Computed values

Q: What does PBEsol give for AgSn<sub>2</sub>As<sub>3</sub> [Cc]?
A: The lowest optical phonon at the zone centre (negative if imaginary) is 32.91 cm⁻¹.

Task: estimate the rVV10 result for ZrSnS<sub>4</sub> [Cm].
Answer: lowest optical phonon at the zone centre (negative if imaginary) 22.67 cm⁻¹

Q: What does PBEsol give for FePd3 [I4/mmm]?
A: The lowest optical phonon at the zone centre (negative if imaginary) is 146.0 cm⁻¹.

Task: estimate the PET-MAD-S 1.6 (machine-learned potential) result for Ca<sub>3</sub>PdCu [P2<sub>1</sub>/m].
Answer: lowest optical phonon at the zone centre (negative if imaginary) 61.08 cm⁻¹